Computed values

crystal & space group & functional & crystallographic density D$_x$ [g/cm³] \\
\hline
monoclinic HgEr$_4$Pb$_4$S$_{11}$ & C2/m, #12 & PBEsol & 7.13 \\